According to r²SCAN, orthorhombic Pt2MoSiGe2 (Pmc21) has an average volume per atom of 15.5 Å³ per atom.
At the MACE-MPA-0 (machine-learned potential) level, monoclinic ZnAl3Au2Sc3 (Cm) shows an average volume per atom of 18.4 Å³ per atom.